Calculated properties

[r²SCAN] Co₂Pt₂NiAl₅ (Amm2): electronic density of states near the Fermi level (within about 0.2 eV) = 0.394 states/eV per atom, spin polarisation near the Fermi level = -11.06 %, largest atomic spin magnetic moment = 1.011 Bohr magnetons